{"formula": "Ag₄Pt₂InAl", "sg": "P-6m2", "xc": "r2SCAN meta-GGA", "density [g cm⁻³]": 10.94, "average nearest-neighbor distance [Å]": 2.683, "unit cell dimension a [Å]": 4.460, "lattice constant c [Å]": 8.489, "average Ag-site bond length (11 nearest neighbors) [Å]": 2.920}
{"formula": "Li₂CrInO₄", "sg": "C2/m", "xc": "DFT (PBEsol)", "density [g cm⁻³]": 5.177, "average nearest-neighbor distance [Å]": 2.097, "unit cell dimension a [Å]": 5.183, "lattice parameter b [Å]": 3.030, "lattice constant c [Å]": 10.11, "conventional unit cell angle β [deg]": 98.69}
{"formula": "1T-NiTe₂", "sg": "P-3m1", "xc": "r2SCAN+rVV10", "density [g cm⁻³]": 7.671, "average nearest-neighbor distance [Å]": 2.574, "unit cell dimension a [Å]": 3.845, "lattice constant c [Å]": 5.307, "average Te-site bond length (3 nearest neighbors) [Å]": 2.574, "measured": "density 7.575 g/cm³ (hexagonal, 300 K), a = 3.86, c = 5.3 Å (CdI2 type (C6))"}
{"formula": "TaNb2TiN4", "sg": "P3m1", "xc": "r2SCAN meta-GGA", "density [g cm⁻³]": 9.249, "average nearest-neighbor distance [Å]": 2.200, "unit cell dimension a [Å]": 2.937, "lattice constant c [Å]": 11.31, "average Ti-site bond length (6 nearest neighbors) [Å]": 2.181}
{"formula": "MoGa₂Al", "sg": "I4/mmm", "xc": "r2SCAN meta-GGA", "density [g cm⁻³]": 7.369, "average nearest-neighbor distance [Å]": 2.646, "unit cell dimension a [Å]": 3.742, "lattice constant c [Å]": 8.447, "average Mo-site bond length (12 nearest neighbors) [Å]": 2.763}
{"formula": "PN₂Cl₅", "sg": "P1", "xc": "rVV10", "density [g cm⁻³]": 1.919, "average nearest-neighbor distance [Å]": 1.849, "unit cell dimension a [Å]": 5.837, "lattice parameter b [Å]": 5.963, "lattice constant c [Å]": 6.325, "average Cl-site bond length (first coordination sphere) [Å]": 2.108}
{"formula": "Na₄IrO₄", "sg": "C2/m", "xc": "r2SCAN meta-GGA", "density [g cm⁻³]": 4.559, "average nearest-neighbor distance [Å]": 2.106, "unit cell dimension a [Å]": 8.039, "lattice parameter b [Å]": 5.828, "lattice constant c [Å]": 5.569, "conventional unit cell angle β [deg]": 103.6}
{"formula": "HgIn₄As₄O", "sg": "R3m", "xc": "r2SCAN meta-GGA", "density [g cm⁻³]": 6.127, "average nearest-neighbor distance [Å]": 2.496, "unit cell dimension a [Å]": 4.259, "lattice constant c [Å]": 50.49, "average O-site bond length (4 nearest neighbors) [Å]": 2.430}
{"formula": "SrCaRuH₆", "sg": "F-43m", "xc": "r2SCAN meta-GGA", "density [g cm⁻³]": 3.846, "average nearest-neighbor distance [Å]": 1.913, "unit cell dimension a [Å]": 7.402, "mean Sr–neighbor distance (12 nearest neighbors) [Å]": 2.621, "mean Ca–neighbor distance (12 nearest neighbors) [Å]": 2.621}
{"formula": "Gd₅In", "sg": "P4/mmm", "xc": "DFT (PBEsol)", "density [g cm⁻³]": 8.512, "average nearest-neighbor distance [Å]": 3.378, "unit cell dimension a [Å]": 3.538, "lattice constant c [Å]": 14.05, "average Gd-site bond length (12 nearest neighbors) [Å]": 3.488}
{"formula": "Sn₃SiS₄Te₄", "sg": "P1", "xc": "r2SCAN+D3(BJ)", "density [g cm⁻³]": 4.375, "average nearest-neighbor distance [Å]": 2.424, "unit cell dimension a [Å]": 7.085, "lattice parameter b [Å]": 7.557, "lattice constant c [Å]": 8.048, "mean Si–neighbor distance (2 nearest neighbors) [Å]": 2.141}
{"formula": "B₃PAsSb", "sg": "Cm", "xc": "r2SCAN meta-GGA", "density [g cm⁻³]": 5.035, "average nearest-neighbor distance [Å]": 2.029, "unit cell dimension a [Å]": 11.38, "lattice parameter b [Å]": 3.426, "lattice constant c [Å]": 4.866, "conventional unit cell angle β [deg]": 115.3}
{"formula": "NaIF6", "sg": "R-3", "xc": "r2SCAN meta-GGA", "density [g cm⁻³]": 3.905, "average nearest-neighbor distance [Å]": 2.088, "unit cell dimension a [Å]": 7.290, "lattice constant c [Å]": 7.313, "average Na-site bond length (12 nearest neighbors) [Å]": 2.805}
{"formula": "AuGa₅", "sg": "P-62m", "xc": "r2SCAN meta-GGA", "density [g cm⁻³]": 8.417, "average nearest-neighbor distance [Å]": 2.841, "unit cell dimension a [Å]": 5.255, "lattice constant c [Å]": 4.500, "average Ga-site bond length (12 nearest neighbors) [Å]": 2.945}
{"formula": "CdRuF₆", "sg": "R-3", "xc": "r2SCAN meta-GGA", "density [g cm⁻³]": 4.886}
{"formula": "SrCaIr₂Fe₂Si₄", "sg": "C222", "xc": "r2SCAN meta-GGA", "density [g cm⁻³]": 7.354, "average nearest-neighbor distance [Å]": 2.500, "unit cell dimension a [Å]": 5.748, "lattice parameter b [Å]": 10.06, "lattice constant c [Å]": 5.750, "average Si-site bond length (first coordination sphere) [Å]": 2.375}